Simulation summary

compound; symmetry; functional; result; expt.
orthorhombic NH4NaSO4·2H2O; P212121; r²SCAN; "refractive indices for light polarised (along a) 1.454; refractive indices for light polarised (along b) 1.477; refractive indices for light polarised (along c) 1.478"; refractive index = 1.44 (lecontite, at 589 nm, least principal value)
rhombohedral CaZr(SO4)3; R3c; r²SCAN; "refractive indices for light polarised (across c) 1.575; refractive indices for light polarised (along c) 1.570"; -
monoclinic zinc dichromate (ZnCr2O7); P21; r²SCAN; "refractive indices for light polarised (along b) 1.730; refractive indices for light polarised (at θ = 49° from z and φ = 180° from x) 1.808; refractive indices for light polarised (at θ = 41° from z and φ = 0° from x) 1.931"; -
orthorhombic Mg2SnGeN4; Pmn21; r²SCAN; "refractive indices for light polarised (along a) 2.325; refractive indices for light polarised (along b) 2.173; refractive indices for light polarised (along c) 2.289"; -